{"compound": "180° domain wall on (010) in polar orthorhombic (Pca21) HfO₂", "system": "locally Pbca wall with reversed tetragonal distortion and in-register polar layers, strained 0% along a and -1.5% along b", "method": "r²SCAN", "remark": "not checked against measurements", "barrier for the whole wall to move one step (with oxygen staying in its cation tetrahedron) [mJ/m²]": 603.2, "change in polarization across the wall (with oxygen staying in its cation tetrahedron) [μC/cm²]": 109.1}